Calculations on a tetragonal CaZrIr$_2$(110) slab (#123) (slab thickness = 4.5 Å) with DFT (LDA) yield a mean density of states in a window of roughly ±0.2 eV centred on E$_F$ of 0.617 states/eV per atom.

Calculations on a (100) thin film of HfAgZn (≈8-Å-thick layer with the outermost Ag substituted by Pd, indices in the ordered crystal's lattice basis) with DFT (PBEsol) yield a mean density of states in a window of roughly ±0.2 eV centred on E$_F$ of 0.736 states/eV per atom.

Calculations on the (11-20) surface of CoCu3 (P-6m2) (3.7 Å film) with hybrid DFT (HSE06) (remark: doubtful: the cells may be in different spin or electronic states, so their differences needn't come from the stated change) yield a mean density of states in a window of roughly ±0.2 eV centred on E$_F$ of 0.197 states/eV per atom, a near-E$_F$ spin polarization of -7.30 % and a max. atomic spin moment m$_s$ of 2.151 μB.

With rev-vdW-DF2, we obtain for a hexagonal RuRh$_3$(0001) slab (#194) (slab thickness = 8.6 Å) a mean density of states in a window of roughly ±0.2 eV centred on E$_F$ of 1.520 states/eV per atom.